DFT results

GW (G0W0 from PBE) run on Ca₄Te₃Se [No. 221] finished: theoretical smallest direct gap = 2.832 eV
DFT (PBE) run on Cs2TlGaCl6 [Fm-3m] finished: theoretical smallest direct gap = 2.969 eV